Simulation summary

[r²SCAN] rhombohedral yttrium scandium aluminum oxide YScAl₂O₆ [R32] (remark: doubtful: the cell and its end members may not have kept one structure): energy of mixing from YAlO3 and ScAlO3 in the R-3c structure = 15.20 meV/atom